First-principles data

Formula & Symmetry & System & Functional & Remark & Mean defect-induced phonon scattering rate at 2 THz [ns⁻¹] & Mean defect-induced phonon scattering rate at 3 THz [ns⁻¹] & Mean defect-induced phonon scattering rate at 4 THz [ns⁻¹] & Mean defect-induced phonon scattering rate at 6 THz [ns⁻¹] & Mean defect-induced phonon scattering rate at 8 THz [ns⁻¹] & Mean defect-induced phonon scattering rate at 12 THz [ns⁻¹] \\
\hline
3C-SiC & F-43m & C-site Ti, q = +2, Ti relaxed off-site to a vacancy–interstitial-like geometry, no electron–phonon scattering, defect density 1e20 cm⁻³ & r2SCAN + T-matrix and Boltzmann transport & this method missed its lab check on dopants that give free carriers; the defect's scattering is probably a little low & 0.57 & 3.7 & 19 & 250 & 260 & 200 \\